Calculated properties

Sc2In2YN5 (R3m, #160) by MN12-SX => calculated minimum direct energy gap 2.718 eV
BeZnPb2Sb3P (P1, #1) by HISS => calculated energy band gap 0.00 eV
Ag2CdGeSe2Te2 (C2, #5) by LDA => mean atomic volume 27.7 A^3/atom
Li2SrPbP2 (P-3m1, #164) by HSE06 => strong optical absorption onset E_onset at 10 μm⁻¹ 1.839 eV, reflectance at 589 nm 46.94 %, real refractive index (589 nm) 5.053, extinction coefficient at 589 nm 1.205, real refractive index (193 nm) 1.306, extinction coefficient at 193 nm 1.729